1. MnHP₂O₇ (P2₁/c): r2SCAN+U K0 40 GPa
2. PdRhO2 (R-3m): r2SCAN K0 198 GPa
3. CoGaGe₂ (Cmcm): r2SCAN K0 117 GPa
4. Y(HSeO₃)(SeO₃)·2H₂O (P2₁2₁2₁): r2SCAN+rVV10 K0 39 GPa